Formula  Space group  System  Method  Remark  Result
Si₅Ge  P3m1  -  hybrid DFT (HSE06)  -  lowest q = 0 optical phonon frequency ν_opt (minus sign if imaginary) 91.11 cm-1
Ti2Ru3PtAl2  P4/mmm  -  optB88-vdW  -  volume 14 Å3/atom
RhPt₂Zn₄  I4/mmm  -  PET-OMat-S (machine-learned potential)  doubtful: it relaxed to a cell whose proportions differ from the given one's by over 8%  volume 16 Å3/atom
FeIr3  P4/mmm  +3.6% biaxial strain in the (110) plane  TM  -  net magnetization 0.0 μB per atom
Ga₄N₂AsSb  P3m1  -  DFT (r2SCAN)  -  volume 18 Å3/atom
MgSnF₆  Fm3̄m  -  PET-MAD-S 1.6+D3(BJ) (machine-learned potential)  -  volume 15 Å3/atom
VFe4AlSi2  R-3m  -1.5% biaxial strain in the (10-10) plane  hybrid DFT (HSE06)  without LO-TO splitting  highest Γ-point phonon frequency 426 cm-1
CaCuB  P6̄m2  -  r2SCAN+rVV10  doubtful  average Fermi velocity 4.981 10⁵ m/s
Mg₆Hf₂ZrIn₃  C2/m  -  DFT (r2SCAN)  -  volume 21 Å3/atom
Zr₂SnN  P6₃/mmc  -  DFT (r2SCAN)  -  average DOS within approximately ±0.2 eV of the Fermi level 0.422 states/eV per atom
Ca₄Se₂BrCl₃  Cm  -  DFT (r2SCAN)  without LO-TO splitting  highest Γ-point phonon frequency 270 cm-1
HfTi2Pt9  P-3m1  -  DFT (PBEsol)  -  formation energy per atom -0.9 eV atom⁻¹
Li5H4F  C2/m  -  DFT (r2SCAN)  -  formation energy per atom -1.0 eV atom⁻¹
LuAlO₃  P2₁/m  -  DFT (PBEsol)  without LO-TO splitting  highest Γ-point phonon frequency 748 cm-1
Mg₃Ga  Pm3̄m  -  DFT (PBEsol)  -  volume 20 Å3/atom
Pb2Sn2MgTe5  R3m  -  r2SCANh  -  computed minimum direct energy gap 0.971 eV
InAl₃AsSb₃  R3m  -  DFT (LDA)  -  lowest q = 0 optical phonon frequency ν_opt (minus sign if imaginary) 53.63 cm-1
Mn₂FeSi  F4̄3m  -  DFT (LDA)  not the ground state; doubtful  net magnetization 0.5 μB per atom
1T-VSe2  P-3m1  +1.6% biaxial strain in the (0001) plane  DFT (LDA)  -  average DOS within approximately ±0.2 eV of the Fermi level 0.787 states/eV per atom; average Fermi velocity 2.553 10⁵ m/s; near-E_F spin polarization 1.32 %; highest spin magnetic moment among all atomic sites 0.491 Bohr magnetons; E(ε) − E(0) 4.277 meV/atom; half-trace of the in-plane stress tensor (compression negative) 2.363 GPa
Zn₃CdSSeTe₂  Cm  -  DFT (r2SCAN)  -  volume 26 Å3/atom
Hg6SeTe5  P-4m2  -  DFT (r2SCAN)  without LO-TO splitting  highest Γ-point phonon frequency 145 cm-1
cubic CdO₂  -  (110)-plane biaxial strain: -2.4%  DFT (r2SCAN)  -  volume 12 Å3/atom
Mg₂AgGaSe₄  I4̄2m  +1.12% [100]/[001] shear strain  DFT (r2SCAN)  without LO-TO splitting  highest Γ-point phonon frequency 282 cm-1
Ag2ZnGeTe2Se2  P1  -  DFT (PBEsol)  -  lowest q = 0 optical phonon frequency ν_opt (minus sign if imaginary) 25.59 cm-1